Simulation summary

| crystal | space group | case | functional | remark | result | measured |
|---|---|---|---|---|---|---|
| BN | Fmm2 | 2D form, 1L | DFT-LDA | - | electron effective mass m* 0.93 m₀ | - |
| CrB-type SrSi | Cmcm | (100) surface, 4.8 Å film | PBE+D3(BJ) | - | near-Fermi-level density of states (DOS, window half-width ≈ 0.2 eV) 1.167 states/eV per atom | - |
| InGa2Sb2Bi | P3m1 | (11-20) surface, 8.9 Å film | PET-OMAD-S (machine-learned potential) | - | surface energy per unit area 0.4 J m⁻² | - |
| MnGe | P213 | (001) surface, 7.0 Å film | DFT (PBEsol) | - | surface energy per unit area 1.7 J m⁻² | - |
| NbP | I4$_1$md | (110)-oriented surface, t$_{film}$ = 3.5 Å | DFT (PBE) | - | vacuum work function 4.3 eV | - |
| Ge7Si3 | R3m | neutral Si vacancy (site 1 of 3), 30-atom cell, Ge-rich | r2SCAN meta-GGA | doubtful: it includes the strain energy of another functional's geometry | formation energy E$_f$ 3.3 eV | - |
| SiGe | P2$_1$/m | Ga$_{\mathrm{Si}}$ (next to 1 Ge and 3 Si), biaxial ε$_∥$ = -1.2% in (001) ({110} in cubic indices), 12.5% Ga | DFT-LDA | - | calculated largest eigenvalue gap in the neighborhood of the Fermi level 0.377 eV; calculated gap between the highest occupied and lowest unoccupied levels 0.000 eV | Si0.5Ge0.5 (alloy, amorphous): optical gap = 1.45 eV (film, hydrogenated a-Si,Ge:H, about 50 at.% Ge, glow discharge, Tauc plot) |
| rutile TiO$_2$ | P4$_2$/mnm | - | DFT (PBEsol) | doubtful: it includes the strain energy of another functional's geometry | formation energy from the elements -3.1 eV per atom | formation enthalpy = -225 kcal/mol (rutile, 298 K) |
| Co$_2$RhAl | Pmmm | (110)-oriented surface, t$_{film}$ = 4.2 Å | DFT (PBEsol) | - | average nearest-neighbor distance 2.454 Å; separation of the film's two opposite outermost atomic planes 2.534 Å; minimum atomic pair distance r$_{min}$ 2.397 Å | - |
| ZrWS$_3$Se | P3m1 | - | r2SCAN meta-GGA | - | near-Fermi-level density of states (DOS, window half-width ≈ 0.4 eV) 0.198 states/eV per atom | - |
| Al$_2$InN$_2$P | P3m1 | (11$\bar{2}$0)-oriented surface, t$_{film}$ = 3.5 Å | AM05 | - | calculated energy band gap 2.1 eV | - |
| TiMoS2Se2 | P3m1 | neutral Se-on-S antisite (next to 3 Mo), 24-atom cell | rVV10 | - | average displacement of first-nearest-neighbor atoms away from the defect site 0.031 Å; maximum host-atom displacement Δr$_{max}$ 0.041 Å | - |
| NbTaC$_2$ | P$\bar{6}$m2 | (11$\bar{2}$0)-oriented surface, t$_{film}$ = 5.5 Å | DFT (PBEsol) | - | surface energy per unit area 2.3 J m⁻² | - |
| ZrTiO4 | P2/c | (001) surface, 10.2 Å film | DFT (PBEsol) | - | surface energy per unit area 1.1 J m⁻² | - |
| ScSbSe2Te | R3m | - | SCAN | - | electron effective mass m* 0.69 m₀ | - |
| Mo$_2$S$_3$Te | Cm | 2D form, 1L | rev-vdW-DF2 | doubtful | conduction band minimum below the vacuum level 4.7 eV | - |
| GeSSe | P3m1 | - | RPBE+D3 | - | volume 22 Å3/atom | - |
| NaBiO2 | C2/c | (001) surface, 9.6 Å film | DFT (PBEsol) | - | IP 4.6 eV | - |
| BiSnSbTe$_4$ | R3m | 2D form, 1L | DFT-LDA | - | formation energy from the elements -0.2 eV per atom | - |
| HfZr2CN2 | Immm | - | DFT (PBE) | - | volume 12 Å3/atom | - |
| CaF2 | Fm-3m | In substituting for Ca, 1 in 8 | r2SCAN meta-GGA | - | calculated largest eigenvalue gap in the neighborhood of the Fermi level 4.308 eV; calculated gap between the highest occupied and lowest unoccupied levels 0.477 eV | undoped CaF2 (Fm-3m): band gap = 12.0 eV (298 K) |
| AlGaInP$_3$ | P3m1 | - | DFT (PBEsol) | - | calculated largest eigenvalue gap in the neighborhood of the Fermi level 0.967 eV; calculated gap between the highest occupied and lowest unoccupied levels 0.967 eV | - |
| Mo$_2$WNb$_2$ | C2/m | (110)-oriented surface, t$_{film}$ = 4.2 Å | DFT (PBEsol) | - | near-Fermi-level density of states (DOS, window half-width ≈ 0.2 eV) 1.152 states/eV per atom | - |
| IrRuO$_4$ | P$\bar{4}$2$_1$m | (100)-oriented surface, t$_{film}$ = 6.7 Å | DFT (PBEsol) | - | calculated energy band gap 0.0 eV | - |